First-principles data

## S₃Se₃Sn₂Ti (space group P3m1), +1.6% (0001) biaxial strain
PET-OMat-S+D3(BJ) (machine-learned potential) results
strain energy per atom: 5.123 meV atom⁻¹
⟨σ_∥⟩ (tension positive): 2.226 GPa